Calculated properties

rev-vdW-DF2 gives the band of the Ru-O stretch of OH bonded to Ru (mixed with the Ru-O stretch of O bonded to Ru and Si; one mode per cell) at the reacting site after the step O-Ru(C5H5)* + H2O + H2O → O-Ru(OH)* + CpH + H2O (earlier: RuCp2 binds at O-H and loses Cp as CpH) on (101)-oriented alpha-cristobalite SiO₂ with 4.9 Q3 Si-OH surface sites per nm² (1.6 nm² cell) (remark: not checked against measurements; the product may have lower forms; less sure, as it couples to atoms that were held) an infrared intensity (per cell, field normal to the surface) of 4.9 km/mol.